## BaLaAg₂Zn₂ [P3̄m1]
PET-OMAD-S (machine-learned potential) results
shear modulus (Hill average): 14.05 GPa
Young's modulus (Hill average): 38.06 GPa
elastic constant C11: 74.38 GPa
elastic constant C12: 39.73 GPa
elastic constant C13: 30.05 GPa
elastic constant C33: 53.16 GPa

## LiCuGa2Se4 [I-42m]
DFT (r2SCAN) results
lowest optical phonon at the zone centre (negative if imaginary): 71.08 cm⁻¹

## NaCd₂AlS₄ [I4̄2m]
vdW-DF3-opt2 results
elastic constant C13: 44.41 GPa
elastic constant C33: 46.62 GPa
elastic constant C44: 23.77 GPa
Poisson's ratio (Hill average): 0.365
longitudinal speed of sound in a polycrystal: 4.420 km/s
transverse speed of sound in a polycrystal: 2.037 km/s

## ZnPb₃S₃Se [R3m]
DFT (r2SCAN) results
remark: doubtful: the cell's symmetry or starting geometry may have kept it from a lower structure; without LO-TO splitting
highest zone-center phonon frequency: 250 cm⁻¹